DFT results

r²SCAN run on (001) monoclinic IrPt3Ge4 surface (P21/m) finished: surface energy = 1.3 J m-2
r²SCAN run on (10-14) rhombohedral ScAlO3 surface (R3c) finished: surface energy = 1.8 J m-2
r²SCAN run on NaZn13-type BaCu13 finished: bulk modulus B = 111 GPa
HSE run on tetragonal Na3LaH2O2 (I4/mmm) finished: average volume per atom = 15 A^3/atom
r²SCAN run on monoclinic Tb3IrTe2 (C2/m) finished: bulk modulus B = 67 GPa
r²SCAN run on rhombohedral ScBO (R-3m) finished: bulk modulus B = 132 GPa
r2SCAN+U run on monoclinic NiIn3V4O16 (C2/m) finished: mass per unit volume = 4.63 g/cm³, decomposition energy (negative if stable) = 37 meV per atom
r²SCAN run on rhombohedral GdCuO3 (R-3c) finished: E_form = -2.2 eV/atom